Calculated properties

We ran transition-state theory on rev-vdW-DF2//r²SCAN+rVV10 on tetrakis(tert-butoxo)hafnium adsorbed on a full inhibitor layer of bis(dimethylamino)dimethylsilane (bound by SiMe2(NMe2)2 + H* → SiC4H12N* + C2H7N; 1.7 per nm²), less one molecule per cell, on amorphous HfO2 with 6.7 OH per nm² (1.19 nm² cell) (remark: not checked against measurements; crowded by its periodic images; one patch of a glass that a learned potential made; with estimated vibrations) and found that its Arrhenius activation energy of molecular desorption (250 °C) is 1.05 eV, its log10 of the rate constant of molecular desorption in s⁻¹ (150 °C) is 8.3, its log10 of the rate constant of molecular desorption in s⁻¹ (250 °C) is 10.7 and its log10 of the rate constant of molecular desorption in s⁻¹ (350 °C) is 12.3. We ran RPBE on r²SCAN geometries on a Cu interstitial in Ta4N3 (I4/mmm, #139) (alloy with an ordered atomic arrangement) (remark: not checked against measurements) and found that its solution energy (against bulk Cu) is 3.36 eV.